B-Nb2O5 in C2/c, Ni_Nb
functional: DFT (r2SCAN)
remark: this charge state isn't settled
Bader charge of the Ni atom (defect charge -1): 1.64 e
Bader charge of the Ni atom (defect charge -2): 1.56 e
Bader charge of the Ni atom (defect charge -3): 1.41 e

Si2CN4 in Aea2, Ni_Si
functional: DFT (r2SCAN)
Bader charge of the Ni atom (defect charge -1): 1.32 e
Bader charge of the Ni atom (defect charge -2): 1.16 e